Simulation summary

r2SCAN+rVV10 gives CO₂ adsorption on Si(100)-2×1 with a single H on each atom of every dimer (coverage 0.85 per nm², reacted: 1 of its O on 1 Si, its C on 1 Si, inserted into a surface bond, and in the surface 1 Si-Si bond opened) (remark: not checked against measurements; other products may be lower) a reaction energy for chemisorption from the gas, with reaction at the surface (negative = exothermic) of -0.34 eV.
ωB97M-V//r2SCAN+rVV10 gives BuPO3H2 adsorbed on dried amorphous SiO2, with strained, exposed Si and 1.4 free OH per nm² (coverage 0.69 per nm², reacted: split into C4H10PO3 (on Si) and H (on O), 1 O-H bond opened) (remark: the same calculation in r2SCAN+rVV10 missed its lab check; one small patch, and a learned potential made the glass; the surface is metastable, as it has a lower form; other products may be lower) a reaction energy for chemisorption from the gas, with reaction at the surface (negative = exothermic) of -3.46 eV.